Computed values

r²SCAN gives LaGe2NbO8 [I-4m2] a calculated density of 5.487 g cm⁻³, an average nearest-neighbor distance of 1.842 Å, a cell length a of 6.996 Å, a unit-cell parameter c of 6.246 Å and an average bond length from Ge to its 4 closest atoms of 1.763 Å.